First-principles data

an O vacancy near the interface of SiO2 on Si3N4 (0.2 Å into the amorphous Si3N4 from interface 1, at a site bonded to 2 Si) was studied in HSE (remark: one site in one model; one charge is only metastable; the glass itself may hold the carrier; the defect moves or rebonds away from this site; this method missed its lab check), where its transition level above valence band of amorphous Si3N4 (+1/0) equals -0.81 eV, its transition level below conduction band of amorphous Si3N4 (+1/0) equals 5.25 eV, its transition level above valence band of amorphous SiO2 (+1/0) equals 1.61 eV and its transition level below conduction band of amorphous SiO2 (+1/0) equals 5.86 eV.